First-principles data

1. CaLaNi4 (F-43m): r2SCAN meta-GGA ε′(633 nm) -3.1, imaginary part of the relative permittivity at 633 nm 18